Computed values

formula & symmetry & method & tin 5s occupation number per atom & Sn 5s-band center vs. EF (occupied states) [eV] & tin 5p occupation number per atom & Sn 5p-band center vs. EF (occupied states) [eV] \\
\hline
orthorhombic Sn4Pd2Ce & Cmcm & r2SCAN & 1.4 & -7.35 & 2.6 & -2.99 \\